Sn at the (11-21)[1-100] symmetric tilt grain boundary in hcp Ru, substituting for Ru 1.9 Å from the boundary plane, one solute atom per 0.84 nm² by r2SCAN (remark: this method missed its lab check) -> impurity segregation energy with respect to the substitutional position in bulk Ru (negative = attractive) -0.31 eV